vdW-DF3-opt2 predicts that Sr₃Ca₃Ga₄As₈ (C2, monoclinic) has a volume of 25.5 Å3/atom.
MACE-MPA-0+D3(BJ) (machine-learned potential) gives Ag2GaBO4 (I-4) a volume of 11.4 Å3/atom.
LDA gives Ga₄C₂SSe (I4̄, tetragonal) a volume of 15.8 Å3/atom.
GGA-PBEsol gives Mg₃ZnO₄ (Cmmm, orthorhombic) (+1.2% biaxial strain in the (001) plane) a volume of 9.6 Å3/atom.
HSE06 gives Sc₆Ir₃CuAg₂ (Immm, orthorhombic) a volume of 17.6 Å3/atom.
GGA-PBEsol predicts that Hg₆S₂TeSe₃ (P1, triclinic) has a volume of 28.5 Å3/atom.
r²SCAN gives zinc orthovanadate (P1̄, triclinic) a volume of 12.3 Å3/atom.
rVV10 predicts that TiZrSnS₆ (Cm, monoclinic) (-0.8% biaxial strain in the (001) plane) has a volume of 22.2 Å3/atom.
r²SCAN predicts that Ba₄MgTe₅ (I4/mmm, tetragonal) has a volume of 41.1 Å3/atom.
r²SCAN+D3(BJ) predicts that ZrSn₂S₂Se₄ (P3m1, trigonal) (+1.2% uniaxial strain along [0001]) has a volume of 25.3 Å3/atom.
PET-OMAD-S (machine-learned potential) gives MgAl2Se4 (Fd-3m) a volume of 22.0 Å3/atom.
MS-B86bl gives InBN2 (P-4m2) (at 4.5 GPa) a volume of 9.9 Å3/atom.